DFT results

crystal  symmetry  case  theory  result
Al3As2GaSb2  Pm  -1% uniaxial deformation along [010]  r2SCAN  lowest ω_opt(Γ) (< 0 if imaginary) 55.18 cm⁻¹
O6Si2Ti  C222  -2.4% uniaxial deformation along [010], cell otherwise fixed  LDA  E_strain 3.755 meV/atom; uniaxial stress (tension positive) -3.281 GPa
BeCdSeTe  P3m1  -  MACE-MPA-0 (machine-learned potential)  V/N 26 Å^3/atom
Si5CGe4  I-4m2  +1% biaxial strain in the (001) plane  PET-OMAD-S (machine-learned potential)  V/N 19 Å^3/atom